First-principles data

## silicon (100) surface in the 2×1 reconstruction with one hydrogen atom bonded to each dimer atom, Ni atom (in C5H7NiO2; bonded to 2 O, and to 2 Si of the surface) of the adsorbed product of the step Si-H* + Ni(acac)2 → Si-Ni(acac)* + Hacac, adsorption density 0.85 nm⁻²
r2SCAN ΔSCF on r2SCAN+rVV10 geometries results
remark: its lab check passed, but had no case like this; its calibration, in a metal, may not carry over; the product may have lower forms; less sure for a transition metal in a compound
Ni 2p3/2 binding energy (referenced to the vacuum level of the adsorbate-free surface, calibrated to one measured line): 857.22 eV